DFT results

Q: What does r²SCAN give for an In atom (neighbours O at 2.10, 2.10, 2.21, 2.27 and 2.50 Å; H at 1.84 Å; nearest metal Ga at 3.10 Å; 1.84 Å from the defect) at interstitial H (charge -1; as H on metal; nearest metals In at 1.8 Å, In at 2.3 Å, Ga at 2.4 Å, Ga at 2.6 Å and Ga at 2.9 Å) in amorphous indium gallium oxide with an atomic In:Ga ratio of 3:1 (remark: such values missed their lab check, which had only other elements; a learned potential made the glass; it may ionize in a larger cell; usually not the lowest form at this charge; the sign means little, as η is near 1)?
A: The ¹¹⁵In quadrupolar coupling constant C_Q is -273 MHz and the asymmetry parameter η of the electric field gradient tensor is 0.90.

Task: estimate the transition-state theory on rev-vdW-DF2//r2SCAN+rVV10 result for the reaction OH* + MeOH → OMe* + H2O (surface group's replacement) on hydroxylated β-Ga2O3(010) with 5.8 terminal and 5.8 bridging OH/nm² (periodic surface cell, 1.37 nm²) (remark: not checked against measurements; the barrier may be largely the molecule's release from another site; the products lie above the transition state).
Answer: log10 of the rate in s⁻¹ per unoccupied site for gas-phase reactant at 1 Torr crossing the barrier at 100 °C 3.8, log10 of the rate in s⁻¹ per unoccupied site for gas-phase reactant at 1 Torr crossing the barrier at 200 °C 3.2, log10 of the rate in s⁻¹ per unoccupied site for gas-phase reactant at 1 Torr crossing the barrier at 300 °C 2.8, log10 of the rate in s⁻¹ per unoccupied site for gas-phase reactant at 1 Torr crossing the barrier at 400 °C 2.6, log10[k(100 °C)/s⁻¹], starting from the adsorbed state 5.6 and log10[k(200 °C)/s⁻¹], starting from the adsorbed state 7.1

Task: estimate the RPBE on r2SCAN+rVV10 geometries result for a ferroelectric Pca2_1 Hf0.5Zr0.5O2(001) film sandwiched between Ru(0001) electrodes under short-circuit conditions (abrupt monodomain MFM stack, ordered alloy of 8 cation layers, hcp Ru strained to the ferroelectric's lattice, P with respect to cubic fluorite) (remark: not checked against measurements; the electrode is strained by up to 5.9%).
Answer: out-of-plane E-field in the film (negative if depolarizing) 2.6 MV/cm

Q: What does harmonic transition-state theory on RPBE//rev-vdW-DF2 give for the reaction RhH(PF3)4* → Rh(PF3)4* + H* on Rh(111) precovered with 5.7 CO per nm² (1.57 nm² cell) (remark: may be too fast, as any rise to the separated fragments isn't counted; the reactant is unbound in this method, so this means little)?
A: The 200 °C forward rate constant, log10(k/s⁻¹) is 10.1, the 300 °C forward rate constant, log10(k/s⁻¹) is 10.6 and the 400 °C forward rate constant, log10(k/s⁻¹) is 10.9.

Q: What does rev-vdW-DF2 give for Pt(cyclo-C(CH2)CHCHCHCH)(CH3)3* → Pt(CH3)3* + cyclo-C(CH2)CHCHCHCH* on Pt(111) (remark: this method missed its lab check; an adsorbate's ring lies on the surface, and has nearly left its metal)?
A: The activation barrier relative to the adsorbed reactant is 0.04 eV.

Task: estimate the r2SCAN+rVV10 result for tetragonal (P4mm) PbZr0.5Ti0.5O3(001) sandwiched between short-circuited Ir(001) electrodes (16 cation planes thick, ending in (Zr,Ti)O2 below and PbO above, ordered alloy, fcc Ir strained to fit the film, abrupt single-domain model, polarized away from the top interface) (remark: not checked against measurements; a band edge is near the Fermi level in r2SCAN+rVV10, so carriers may spill into the film).
Answer: out-of-plane E-field in the film (negative if depolarizing) -3.9 MV/cm

Task: estimate the r2SCAN+rVV10 result for the etch step (*O)3Si(OCH3) + HF(g) + HF(g) → (*O)2SiF(OCH3) + *OH + HF(g) (HF breaking the Si-O back bond, with a second HF as the proton's relay) on α-cristobalite SiO2(101) with 4.9 OCH3 per nm² (supercell cross-section 1.63 nm²) (remark: not checked against measurements; a better way to the gas may need less).
Answer: desorption energy of the gas-phase product 0.43 eV

Q: What does HSE06 on r2SCAN geometries give for a Ga atom (with a share of the trapped electrons; neighbours O at 1.86, 1.87 and 1.99 Å; nearest metal Zn at 2.44 Å; 2.39 Å from the defect) at interstitial H (charge -1; as a hydroxyl; nearest metals Ga at 2.4 Å, Zn at 2.5 Å, Zn at 2.5 Å, Zn at 2.7 Å and Zn at 2.7 Å) in amorphous gallium zinc oxide with an atomic Ga:Zn ratio of 1:2 (remark: such values missed their lab check; a learned potential made the glass; metals trap two of the electrons, and in HSE06 such forms are almost never as stable as charge +1; includes a lasting rearrangement of the glass)?
A: The C_Q(⁷¹Ga) is -28.1 MHz and the asymmetry parameter η of the electric field gradient tensor is 0.66.

Q: What does HSE06 on r2SCAN geometries give for an In atom (bonded to 6 O at 2.12 to 2.22 Å) in amorphous In-Ga-Zn oxide (In:Ga:Zn = 3:2:1) (defect-free, quenched sample 6) (remark: such values missed their lab check, which had only other elements; a learned potential made the glass)?
A: The ¹¹⁵In quadrupolar coupling constant C_Q is -86 MHz.

Task: estimate the ωB97X-D3(BJ) result for the reactant complex of the gas-phase reaction MoH2Cp2 + Si(NH2)(OSiH3)3 → MoH2(NH2)Cp + Si(OSiH3)3(cyclo[CHCHCHCHCH]) (singlet; second reactant: a molecular model of an amino group on oxide; surface modeled: silicon oxynitride).
Answer: entropy relative to the separated reactants at 298 K and 1 bar -183.0 J/(mol K) and Hirshfeld charge of the first reactant fragment 0.05 e

Task: estimate the RPBE//r2SCAN+rVV10 result for the reaction N (adatom) + As (top layer) → N (top layer) + As (adatom) (incorporation of an adatom) on GaAs(110) surface without adsorbates (periodic surface cell, 1.35 nm²) (remark: not checked against measurements; includes a rearrangement of the surface).
Answer: E_incorp (negative if energetically favourable) -0.77 eV

Task: estimate the ωB97M-V//ωB97X-D3(BJ) result for the gas-phase ion-pair formation e⁻ + Mg(EtCp)F → Mg(EtCp)⁺ + F⁻ + e⁻ (remark: not checked against measurements).
Answer: thermochemical threshold at 0 K 9.09 eV

Task: estimate the r²SCAN result for substitutional Ag on the Si site at the 90° Shockley partial dislocation in Si (Fd-3m, No. 227) (Burgers vector 1/6⟨112⟩, line along ⟨110⟩, glide plane (111), core structure: glide set, with the double-period reconstruction, one defect per 15.4 Å of line) (remark: not checked against measurements).
Answer: Fermi level above the bulk VBM at which the defect at the core changes between charge states +1 and 0 0.12 eV, Fermi level above the bulk VBM at which the defect at the core changes between charge states 0 and -1 0.18 eV, ε(+1/0) − E_VBM in the bulk 0.08 eV and ε(0/-1) − E_VBM in the bulk 0.55 eV

Task: estimate the GGA-PBEsol result for a lone Co ad-atom on Zn(0001) (remark: the same calculation in r2SCAN+rVV10 missed its lab check on barriers; the adatom is metastable, as it's lower once it enters or rearranges the surface; functionals disagree on its spin).
Answer: adatom migration barrier for hopping in the most favourable direction 0.222 eV and E_exch, barrier for swapping with a top-layer atom 0.624 eV

Q: What does r²SCAN give for an In atom (bonded to 5 O; to 6 O without the defect; 2.59 Å from the defect) at an O vacancy holding two H (charge +2; as one H on metal and a hydroxyl; the missing O was bonded to 3 In and 1 Zn; nearest metals In at 2.2 Å, In at 2.4 Å, Zn at 2.5 Å, In at 3.1 Å and In at 3.2 Å) in amorphous In-Ga-Zn-O (In:Ga:Zn = 1:3:6) (remark: such values missed their lab check, which had only other elements; a learned potential made the glass)?
A: The ¹¹⁵In quadrupolar coupling constant C_Q is 256 MHz and the asymmetry parameter η of the electric field gradient tensor is 0.88.

Q: What does RPBE//rev-vdW-DF2 give for the reaction C2* → 2 C* on Mo/Si-terminated tetragonal MoSi2(110) (remark: a much lower path may exist)?
A: The activation barrier relative to the adsorbed reactant is 2.27 eV.

Task: estimate the DD-RSH-CAM result for Ti on the Ga site in luzonite Ga3AlAs4 (P-43m, No. 215) (alloy with ordered site occupancies) (remark: this method missed its lab check).
Answer: maximum stable charge state 1 e and lower limit of the stable charge states -1 e

Task: estimate the DD-PBE0 on HSE06 geometries result for a Sr–H defect pair (Sr(Hf)–H(i)) in baddeleyite-type HfO2 (charge 0, spin 1/2, about C1 symmetry, nucleus: Sr with 7 O at 2.30 to 2.49 Å and 1 H at 2.75 Å, part of the defect, 2.36 Å from the atom with the most spin) (remark: this charge is never the stable one; the sign means little, as η is near 1).
Answer: ⁸⁷Sr quadrupolar coupling constant CQ -78.6 MHz

Task: estimate the r²SCAN result for an H on metal at interstitial H (charge -1) in amorphous Ga-Zn oxide (Ga:Zn = 1:1) (remark: such values missed their lab check, which had only other elements; a learned potential made the glass; some sites aren't minima in HSE06; some sites include a lasting rearrangement of the glass; most sites probably have a lower form).
Answer: unsigned quadrupolar coupling C_Q of the ²H nucleus, average of 34 sites 0.063 MHz, lowest absolute value of C_Q(²H) across 34 sites 0.034 MHz, maximum magnitude of the ²H quadrupolar coupling constant C_Q over 34 sites 0.093 MHz, standard deviation (1σ) of the magnitude of the ²H quadrupolar coupling constant C_Q over 34 sites 0.017 MHz, size of the quadrupole coupling C_Q of ²H, mean over the 3 sites where it's bonded to 1 Ga 0.074 MHz and magnitude of the ²H quadrupole coupling constant C_Q (e²qQ/h), mean of 9 sites bonded to 1 Ga and 1 Zn 0.069 MHz

Task: estimate the ωB97M-V//r2SCAN+rVV10 result for the reaction Hf* + 4 F* + 3 SiH4(g) → Hf vacancy + HfH3F(g) + 3 SiH3F(g) at a top Hf atom (originally bonded to 6 F) on HfF4(-111) (1.78 nm^2 surface supercell) (remark: r2SCAN+rVV10 missed its lab check on which materials etch).
Answer: net reaction energy per atom removed 6.18 eV

Q: What does DFT-LDA give for R-type (parallel) bilayer GaS sliding from the AbbA BccB state to the AbbA CaaC state (layers pressed together at 4 GPa, registry given from bottom to top, anions as capital letters) (remark: not checked against measurements)?
A: The lattice constant (fixed at the monolayer value) is 3.532 angstrom, the Δ(V_vac,top − V_vac,bottom) is 99.7 mV, the 2D ferroelectric polarization (half the magnitude of the out-of-plane dipole change per area on switching) is 0.442 pC/m, the interlayer sliding barrier is 45.78 meV per unit cell, the energy barrier per unit area for interlayer sliding is 4.237 meV/Å^2 and the peak interlayer shear stress τ_max is 1042 MPa.

Q: What does r2SCAN+rVV10 give for the SnSSe-on-ZrSe2 bilayer, with the SnSSe layer ordered S-Sn-Se upward, going from AbC AbC to AbC BcA stacking by sliding (stacking listed bottom to top, anions in uppercase, layers strained to a common in-plane lattice constant) (remark: not checked against measurements)?
A: The interlayer binding energy in AbC AbC stacking is 16.97 meV/Å^2, the sliding energy barrier from AbC AbC stacking is 26.60 meV per unit cell, the energy barrier per unit area for interlayer sliding away from AbC AbC stacking is 2.170 meV/Å^2, the sliding activation energy out of AbC BcA stacking is 8.21 meV per unit cell and the ideal interlayer shear strength for sliding from AbC AbC stacking is 440 MPa.

Q: What does r²SCAN give for O(i) migration in RuTi (Pm-3m, No. 221) (O surrounded by 2 Ti and 3 Ru at the rate-determining saddle point for three-dimensional diffusion)?
A: The lower vibrational energy ħω of O perpendicular to the migration path (host atoms fixed) is 57 meV and the vibrational quantum of O for the higher of two modes orthogonal to the reaction coordinate (rigid host) is 94 meV.

Task: estimate the ωB97M-V/SMD//B3LYP-D4 result for the scission by aqueous HF2⁻ of the Hf–N bond in a HfF3-NH2 cluster modeling the oxidized surface of hafnium nitride (microsolvated by 3 extra waters, 1 mol/L etchant, metal binds the entering ligand first) (remark: this method missed its lab check; includes the metal's uptake of water; the metal may hold too few waters).
Answer: Gibbs energy ΔG of the post-reactive complex relative to the reactants at infinite separation (25 °C) -232.1 kJ/mol

Q: What does optB88-vdW//rev-vdW-DF2 give for the Si2Cl6* → 2SiCl3* step on Si-terminated NbSi2(10-12) + 5.2 Br/nm² (cell cross-section 1.53 nm^2) (remark: the same calculation in rev-vdW-DF2 missed its lab check on clean surfaces' barriers; the barrier may be too low, as DFT didn't follow the whole path)?
A: The transition-state energy referenced to the vapor-phase reactant is 0.81 eV.

Q: What does r2SCAN+rVV10 give for vacancy-compensated Sc-doped Pca2₁ HfO2, Sc on 12.5% of cation sites and vacancies on 3.12% of O sites ((001) film with εxx = εyy = 0% in the film plane, one Hf28Sc4O62 SQS supercell, homogeneous reversal via space group Pbcm, O atoms traversing the cation planes)?
A: The mean anion displacement relative to the cations is 0.740 angstrom and the effective charge per anion over the polarization reversal path is -2.03 e.

Task: estimate the HSE result for a regular Si-Si bond with added 2 H near the interface of SiO2 on relaxed Si0.5Ge0.5(001) (at a depth of 0.7 Å in the Si0.5Ge0.5 from interface 2) (remark: one site in one model; shallow levels aren't counted).
Answer: stable charge state for EF from EV to EC in Si0.5Ge0.5 0.00 e

Task: estimate the HSE06 on r2SCAN+rVV10 geometries result for the SnS-type monolayer Si2STe with Si and S in the upper half and Si and Te in the lower half (polar initial guess, then relaxed) (remark: not checked against measurements; another form is lower than the polar one).
Answer: step in the planar-averaged electrostatic potential, upper vacuum minus lower -0.169 V

Task: estimate the ωB97M-V//ωB97X-D3(BJ) result for the reactant complex of the gas-phase ligand exchange Al(CH3CH(CH3)O)(CH3)2 + SiCl(CH3)3 → Al(CH3)2Cl + Si(CH3)3(OCH(CH3)2) (singlet state) (remark: not checked against measurements).
Answer: enthalpy relative to the separated reactants at 298 K -41.2 kJ/mol

Task: estimate the optB88-vdW//rev-vdW-DF2 result for Mo(PF3)2 on Si-terminated Mo5Si3(110) (remark: the same calculation in rev-vdW-DF2 missed its lab check).
Answer: formation energy referenced to solid Mo and gas-phase HF, PH3 and H2 -4.67 eV

Q: What does PBEsol on HSE06 geometries give for a B–B defect pair (B(Al)–B(Al)) in AlN (charge +1, spin 1/2, about C1 symmetry, nucleus: N with 1 B at 1.60 Å and 2 Al at 1.94 to 1.96 Å, with the most spin)?
A: The isotropic hyperfine parameter A_iso of ¹⁴N is 20.3 MHz, the ¹⁴N anisotropic hyperfine constant b (A∥ = a + 2b) is 32.7 MHz, the e²Qq/h (¹⁴N) is 4.26 MHz and the ∫(ρ↑ − ρ↓) dV over the atom's Voronoi cell is 0.704 electrons.

Q: What does r²SCAN give for one impact of a neutral 25 eV Ar atom on initially bare TiN(100), after adding 8.4 O per nm² (θi = 0°, b = 1.91 Å from O at +0.2 Å and 0.89 Å from N at −2.0 Å relative to the top, T_slab = 0 K) (remark: not checked against measurements; one trajectory, not a mean)?
A: The lasting change in total energy on going from the undisturbed target and free incident particle to the relaxed target plus any departed particles at rest is 3.19 eV.